Within HSE, H at an O vacancy near the interface of SiO2 with the polar faces of 4H-SiC (a-SiO2, 3.1 Å from interface 1 with the Si-terminated (0001) face of 4H-SiC) (remark: one site in one model; a metastable level; the passivant doesn't stay bonded at the defect; this method missed its lab check) is found to have a transition level above valence band of 4H-SiC (+3/+2) of 0.65 eV.